DFT results

When a Ti atom occupying a Hf lattice site complexed with a native O interstitial in HfO2 (hafnia) in Pca2_1 (in its lowest form at each charge) is calculated with r2SCAN meta-GGA (remark: not checked against measurements), the (0/2-) CTL above the VBM is 1.59 eV, the d(ET − EV)/dp, 0/-2 level is 5 meV/GPa and the pressure coefficient of the depth of the (0/-2) charge transition level below the conduction band edge is 7 meV/GPa.